Simulation summary

clean NiSi(010) surface (indexed in Pnma with b as the shortest axis), surface Ni atom (bonded to 4 Si, and to C and Al of the adsorbate; 0.3 Å above the adsorbate-free surface's top heavy atom) beside intact adsorbed AlMe3, coverage 0.89 per nm²; r2SCAN ΔSCF on r2SCAN+rVV10 geometries (remark: its lab check passed, but had no case like this; the thin slab distorts; the surface is metastable, as it has a lower form; its calibration, in a metal, may not carry over; at best metastable, as a reacted form is lower); nickel 2p3/2 electron binding energy below the Fermi level after calibration against a single experimental peak 853.20 eV
clean NiAl(110) slab, surface Ni atom (bonded to H, 6 Al and 4 Ni; 0.2 Å below the adsorbate-free surface's top heavy atom; one of 2 alike) beside reacted HBr (split into Br (on Al and Ni) and H (on Ni)), coverage 1.08 per nm²; r2SCAN ΔSCF on r2SCAN+rVV10 geometries (remark: its lab check passed, but had no case like this; other products may be lower); nickel 2p3/2 electron binding energy below the Fermi level after calibration against a single experimental peak 852.77 eV; Ni 2p3/2 core-level shift with respect to the substrate line -0.10 eV; initial-state component of the Ni 2p3/2 binding energy shift with respect to the substrate line -0.11 eV; relaxation contribution to the Ni 2p3/2 chemical shift with respect to the substrate peak 0.01 eV